{"formula": "CrPTe", "sg": "P2_13, no. 198", "xc": "r²SCAN+SOC", "net spin magnetization [T]": 0.57}